First-principles data

Calculations on a Zn atom (bonded to 4 O at 1.94 to 2.02 Å) (the 3rd highest in coupling of 3 such) in In-Zn-O in the amorphous phase (In:Zn at. ratio 1:3) (quenched, defect-free, sample ID 4) with LAK on r2SCAN geometries (remark: such values missed their lab check; a learned potential made the glass) yield a ⁶⁷Zn NMR quadrupolar coupling parameter C_Q of 14.3 MHz.
Calculations on a Zn atom (bonded to 4 O; to 5 O without the defect; 3.80 Å from the defect) at interstitial H (charge -1; as H on metal; nearest metals Zn at 1.7 Å, Ga at 1.8 Å, In at 2.6 Å, Ga at 3.2 Å and Zn at 3.2 Å) in amorphous 3:1:2 indium-gallium-zinc oxide with LAK on r2SCAN geometries (remark: such values missed their lab check; a learned potential made the glass; usually not the lowest form at this charge) yield a ⁶⁷Zn NMR quadrupolar coupling parameter C_Q of -19.5 MHz.
Calculations on a Zn atom (bonded to 4 O; to 5 O without the defect; 2.41 Å from the defect) at an O vacancy (charge +2; the missing O was bonded to 4 Zn; nearest metals Zn at 2.0 Å, Zn at 2.4 Å, Zn at 2.4 Å, Zn at 2.5 Å and Zn at 3.2 Å) in In-Zn-O in the amorphous phase (In:Zn at. ratio 1:5) with HSE06 on r2SCAN geometries (remark: such values missed their lab check; a learned potential made the glass; includes a lasting rearrangement of the glass) yield a ⁶⁷Zn NMR quadrupolar coupling parameter C_Q of 23.0 MHz.
Calculations on a Zn atom (bonded to 4 O; 3.57 Å from the defect) at an O vacancy (charge 0; the missing O was bonded to 1 In, 1 Ga and 2 Zn; nearest metals Ga at 1.7 Å, In at 1.9 Å, Zn at 2.0 Å, Zn at 2.6 Å and Ga at 2.8 Å) in amorphous 2:1:3 indium-gallium-zinc oxide with HSE06 on r2SCAN geometries (remark: such values missed their lab check; a learned potential made the glass; it may ionize in a larger cell) yield a ⁶⁷Zn NMR quadrupolar coupling parameter C_Q of 26.7 MHz.
Calculations on a Zn atom (with a share of the trapped electrons; neighbours O at 1.97, 1.97 and 2.20 Å; nearest metal Zn at 2.47 Å; 3.68 Å from the defect) at interstitial H (charge -1; as a hydroxyl; nearest metals Ga at 2.5 Å, Ga at 2.6 Å, Ga at 2.6 Å, In at 2.7 Å and Ga at 3.4 Å) in amorphous In-Ga-Zn oxide (In:Ga:Zn = 1:2:1) with HSE06 on r2SCAN geometries (remark: such values missed their lab check; a learned potential made the glass; metals trap two of the electrons, and in HSE06 such forms are almost never as stable as charge +1; includes a lasting rearrangement of the glass) yield a ⁶⁷Zn NMR quadrupolar coupling parameter C_Q of 24.4 MHz and a quadrupolar asymmetry of 0.54.
Calculations on a Zn atom (bonded to 5 O; to 4 O without the defect; 2.95 Å from the defect) at an O vacancy holding one H (charge +1; as H on metal; the missing O was bonded to 2 In and 2 Zn; nearest metals Zn at 2.0 Å, In at 2.3 Å, Zn at 2.4 Å, In at 2.5 Å and Zn at 2.9 Å) in amorphous 5:1:6 indium-gallium-zinc oxide with DFT-r2SCAN (remark: such values missed their lab check; a learned potential made the glass) yield a ⁶⁷Zn NMR quadrupolar coupling parameter C_Q of 15.1 MHz and a quadrupolar asymmetry of 0.37.
With HSE06 on r2SCAN geometries, we obtain for a Zn atom (bonded to 4 O; 3.30 Å from the defect) at interstitial H (charge +1; as a hydroxyl; nearest metals In at 2.5 Å, Zn at 2.5 Å, Zn at 2.5 Å, Zn at 2.7 Å and In at 2.8 Å) in amorphous 1:1:4 indium-gallium-zinc oxide (remark: such values missed their lab check; a learned potential made the glass; includes a lasting rearrangement of the glass) a ⁶⁷Zn NMR quadrupolar coupling parameter C_Q of 27.6 MHz.
Calculations on a Zn atom (bonded to 4 O; 3.96 Å from the defect) at interstitial H (charge -1; as H on metal; nearest metals Zn at 1.6 Å, Zn at 1.7 Å, In at 2.6 Å, In at 2.7 Å and In at 3.5 Å) in amorphous 3:1:1 indium-gallium-zinc oxide with DFT-r2SCAN (remark: such values missed their lab check; a learned potential made the glass; usually not the lowest form at this charge; includes a lasting rearrangement of the glass) yield a ⁶⁷Zn NMR quadrupolar coupling parameter C_Q of 14.4 MHz and a quadrupolar asymmetry of 0.48.